DFT results

With DFT (r2SCAN), we obtain for Fe5Ni4 (I4/mmm) a density of 8.37 g/cm³, an energy above competing phases of 43 meV/atom, a cohesive energy of 4.71 eV/atom and a states at Fermi level of 0.43 per eV per atom.